Computed values

- hafnium nitride [Fm-3m, cubic], Os_Hf: r²SCAN (remark: not checked against measurements) solution energy (against bulk Os and bulk Hf) 5.43 eV
- dimolybdenum nitride [I41/amd, tetragonal], Mg_Mo: RPBE on r²SCAN geometries (remark: not checked against measurements; the host's order may not be its lowest; the perfect host can distort, which makes this less sure; may not be converged with the cell's size) solution energy (against bulk Mg and bulk Mo) -0.87 eV
- interstitial Mn in amorphous Si3N4, q = +2, EF = Eg/2 above the VBM, average of the lowest-energy sites of all cells: r²SCAN+rVV10 on r²SCAN geometries (remark: not checked against measurements; a learned potential made the glass; the guest binds to a flaw of the glass in some cells; the glass settled further in some cells) solution energy (against bulk Mn) 0.58 eV, solution energy (against a free Mn atom) -2.87 eV
- interstitial Ga in amorphous Hf41Si11N48, relaxation started from the biggest holes in the network, averaged over sites: RPBE on r²SCAN geometries (remark: not checked against measurements; a learned potential made the glass) solution energy (against bulk Ga) 1.10 eV
- Ta2AlC [P63/mmc], Hf on Ta's site: r²SCAN (remark: not checked against measurements) solution energy (against bulk Hf and bulk Ta) -0.50 eV
- tantalum carbide [Fm-3m, cubic], I bound to the C vacancy, I adjacent to 6 Ta and 12 C, including the cost of creating the vacancy, HI as I source with H2 as by-product, elemental reservoir for the removed C: RPBE on rescaled r²SCAN geometries (remark: not checked against measurements; the small cell strains the trapped impurity, raising its energy) solution energy (without zero-point energy) 9.45 eV, solution energy (with zero-point energy from r2SCAN) 9.49 eV
- an extra W atom in amorphous GeSe, charge +4, Fermi level at mid-gap, mean over cells' lowest sites: r²SCAN+rVV10 on r²SCAN geometries (remark: not checked against measurements; a learned potential made the glass) solution energy (against bulk W) 2.63 eV, solution energy (against a free W atom) -5.73 eV
- NbB2 [P6/mmm], Os on Nb's site: RPBE on r²SCAN geometries (remark: not checked against measurements) solution energy (against bulk Os and bulk Nb) 3.44 eV
- V2AlC [P63/mmc], K on Al's site: RPBE on r²SCAN geometries (remark: not checked against measurements) solution energy (against bulk K and bulk Al) 5.97 eV
- rhodium aluminide [Pm-3m, cubic], Cr_Al, Δμi ≤ 0 and vacancy E_f ≥ 0 as the only bounds on the rich limits, no limits from other compounds: optB86b-vdW on r²SCAN geometries (remark: not checked against measurements) solution energy (Rh-rich, Cr from bulk Cr) 0.07 eV, solution energy (Al-rich, Cr from bulk Cr) 1.80 eV
- Mo3Si [Pm-3n], N trapped at a vacancy of Mo, N next to 1 Si and 3 Mo, including the vacancy's formation, N taken from N2 gas, removed Mo referred to the pure element: r²SCAN (remark: not checked against measurements) solution energy (without zero-point energy) 2.84 eV, solution energy (with zero-point energy) 2.84 eV
- Ta4N5 [I4/m], interstitial Bi: r²SCAN (remark: not checked against measurements; it pushes an atom of Ta off its site) solution energy (against bulk Bi) 7.89 eV
- titanium silicon carbide [P63/mmc, hexagonal], Os_i: PBEsol on r²SCAN geometries (remark: not checked against measurements) solution energy (against bulk Os) 1.29 eV
- TiAlN2 [I41/amd], interstitial Cl, most stable site, Cl taken from Cl2 gas: RPBE on rescaled r²SCAN geometries (remark: not checked against measurements; the small cell strains the interstitial, raising its energy) solution energy (without zero-point energy) 7.24 eV, solution energy (with zero-point energy from r2SCAN) 7.29 eV
- titanium diboride [P6/mmm, hexagonal], Be_Ti, Δμi ≤ 0 and vacancy E_f ≥ 0 as the only bounds on the rich limits, no limits from other compounds: PBEsol on r²SCAN geometries (remark: not checked against measurements; may not be converged with the cell's size) solution energy (Ti-rich, Be from bulk Be) 4.43 eV, solution energy (B-rich, Be from bulk Be) 1.04 eV
- trinickel silicide [Pm-3m, cubic], P bound to the Si vacancy, P coordinated by 12 Ni, vacancy formation energy included, P from PH3 releasing H2, removed Si referenced to elemental Si: r²SCAN+rVV10 on rescaled r²SCAN geometries (remark: not checked against measurements) solution energy (without zero-point energy) 0.49 eV, solution energy (with zero-point energy from r2SCAN) 0.29 eV
- interstitial In in amorphous CaMgSi2O6, q = +3, EF = Eg/2 above the VBM, average of the lowest-energy sites of all cells: DD-PBE0 on r²SCAN geometries (remark: not checked against measurements; a learned potential made the glass) solution energy (against a free In atom) -2.23 eV
- interstitial Hf in amorphous Ru46W28N26, relaxation started from the biggest holes in the network, averaged over sites: r²SCAN (remark: not checked against measurements; a learned potential made the glass) solution energy (against bulk Hf) -2.06 eV
- Ni2Al3 [P-3m1, trigonal], Sb_Al, lowest-energy inequivalent site: optB86b-vdW on r²SCAN geometries (remark: not checked against measurements) solution energy (against bulk Sb and bulk Al) 0.91 eV
- interstitial Be in amorphous Ru70Ta30, relaxation started from the biggest holes in the network, averaged over sites: r²SCAN (remark: not checked against measurements; a learned potential made the glass) solution energy (against bulk Be) -0.54 eV
- OsAl [Pm-3m, cubic], Cd_Os: RPBE on r²SCAN geometries (remark: not checked against measurements) solution energy (against bulk Cd and bulk Os) 1.18 eV
- vanadium nitride [P-6m2, hexagonal], Os_V, Δμi ≤ 0 and vacancy E_f ≥ 0 as the only bounds on the rich limits, no limits from other compounds: RPBE on r²SCAN geometries (remark: not checked against measurements) solution energy (V-rich, Os from bulk Os) 3.63 eV, solution energy (N-rich, Os from bulk Os) 1.68 eV
- interstitial Mo in amorphous CaMgSi2O6, q = +1, EF = Eg/2 above the VBM, average of the lowest-energy sites of all cells: HSE06 on r²SCAN geometries (remark: not checked against measurements; a learned potential made the glass) solution energy (against a free Mo atom) -3.22 eV
- niobium monocarbide [Fm-3m, cubic], Ga_C: optB86b-vdW on r²SCAN geometries (remark: not checked against measurements) solution energy (against bulk Ga and diamond) 3.58 eV
- molybdenum phosphide [P-6m2, hexagonal], In_Mo: PBEsol on r²SCAN geometries (remark: not checked against measurements) solution energy (against bulk In and bulk Mo) 4.28 eV
- Ti2AlN [P63/mmc, hexagonal], Pd_i: optB86b-vdW on r²SCAN geometries (remark: not checked against measurements) solution energy (against bulk Pd) 0.75 eV
- Ti [P63/mmc], Ir on Ti's site: PBEsol on r²SCAN geometries (remark: not checked against measurements) solution energy (against bulk Ir) -1.17 eV
- an extra K atom in amorphous Zr41Si11N48, relaxed from the largest voids, mean over sites: PBEsol on r²SCAN geometries (remark: not checked against measurements; a learned potential made the glass) solution energy (against bulk K) 0.62 eV
- ruthenium monosilicide [Pm-3m, cubic], Ta_Ru, Δμi ≤ 0 and vacancy E_f ≥ 0 as the only bounds on the rich limits, no limits from other compounds: PBEsol on r²SCAN geometries (remark: not checked against measurements) solution energy (Ru-rich, Ta from bulk Ta) 1.29 eV, solution energy (Si-rich, Ta from bulk Ta) 0.37 eV
- tantalum diboride [P6/mmm, hexagonal], Rh_B: r²SCAN (remark: not checked against measurements; the ideal crystal is unstable in this method) solution energy (against bulk Rh and bulk B) 1.11 eV
- one excess Mo atom in amorphous carbon hydrogenated to 36 at.% H, defect charge 0, energetically preferred site of each cell, arithmetic mean over cells: r²SCAN (remark: not checked against measurements; the glass is a bond-switching model; an electronic state is unsure) solution energy (against bulk Mo) 1.91 eV
- osmium [P63/mmc, hexagonal], Li_Os: RPBE on r²SCAN geometries (remark: not checked against measurements) solution energy (against bulk Li) 1.22 eV